First-principles data

r²SCAN gives Y3Ir2AgIn3 (space group P-62m) a volume per atom of 22 A^3/atom.

r²SCAN predicts that Co4Fe3 (space group R3m) has an enthalpy of formation of -0.1 eV atom⁻¹.

r²SCAN gives Y5Pd6 (space group Cmmm) a number of 4d electrons per yttrium atom in filled states of 1.8, an Y 4d-band center vs. EF (occupied states) of -2.36 eV, a number of 4d electrons per palladium atom in filled states of 9.3 and a Pd 4d-band center vs. EF (occupied states) of -3.33 eV.

r2SCAN+rVV10 gives Bi4InSr2 (space group I4/mmm) a CIE 1976 lightness of 87, a redness (a*) of 1, a CIELAB b* of 2 and a chroma (C*ab) of 2.